Simulation summary

wurtzite AlN:Ge with 6.25% cation-site substitution and 2.08% of cation sites vacant for charge compensation, stress-free, one quasi-random Al44Ge3N48 cell, uniform polarization reversal through the layered hexagonal structure; DFT-LDA (remark: not checked against measurements); polarization reversal barrier 193.0 meV per formula unit; ΔE(reversed − initial), same dopant site occupancy 1.8 meV per formula unit; P_sp (half the switching charge along c) 135.7 μC/cm²
polar orthorhombic (Pca21) HfO2 with Ca on 6.25% of the cation sites and Mo on 6.25% of the cation sites, stress-free, one quasi-random Hf28Ca2Mo2O64 cell, lowest unconstrained path found for polarization reversal in 32 formula units; r2SCAN meta-GGA (remark: not checked against measurements; the saddle is unconfirmed); polarization reversal barrier 22.7 meV per formula unit
w-AlN:Sc with Sc at 25% of cation sites, located in every other (0001) cation plane, stress-free, Al36Sc12N48 cell, uniform polarization reversal through the layered hexagonal structure; HSE06 on r2SCAN+rVV10 geometries (remark: not checked against measurements); polarization reversal barrier 130.7 meV per formula unit
wurtzite GaN with Sc on 16.7% of the cation sites, (0001) film at -2% biaxial strain, one quasi-random Ga40Sc8N48 cell, uniform polarization reversal through the layered hexagonal structure; r2SCAN meta-GGA (remark: not checked against measurements); polarization reversal barrier 550.9 meV per formula unit; ΔE(reversed − initial), same dopant site occupancy 0.6 meV per formula unit
polar orthorhombic (Pca21) HfO2 with Al on 6.25% of the cation sites and Ta on 6.25% of the cation sites, stress-free, one quasi-random Hf28Al2Ta2O64 cell, lowest unconstrained path found for polarization reversal in 32 formula units; DFT-LDA (remark: not checked against measurements); polarization reversal barrier 42.2 meV per formula unit
wurtzite AlN with Sc on 8.33% of the cation sites, (0001) film at +3% biaxial strain, one quasi-random Al44Sc4N48 cell, lowest unconstrained path found for polarization reversal in 48 formula units; DFT-LDA (remark: not checked against measurements); polarization reversal barrier 69.0 meV per formula unit
polar orthorhombic (Pca21) Hf0.5Zr0.5O2 with V on 6.25% of the cation sites and N on 3.12% of the anion sites, stress-free, one quasi-random Hf15Zr15V2O62N2 cell, lowest unconstrained path found for polarization reversal in 32 formula units; r2SCAN meta-GGA (remark: not checked against measurements); polarization reversal barrier 45.3 meV per formula unit
wurtzite GaN with B on 4.17% of the cation sites, (0001) film at +2% biaxial strain, one quasi-random Ga46B2N48 cell, lowest unconstrained path found for polarization reversal in 48 formula units; DFT (PBEsol) (remark: not checked against measurements); polarization reversal barrier 98.9 meV per formula unit